DFT results

Fe4Pt3Ni2 in C2/m by PET-OMat-S (machine-learned potential) -> volume 13.1 A^3/atom
CdAuIn in F-43m by DFT-r2SCAN -> volume 23.2 A^3/atom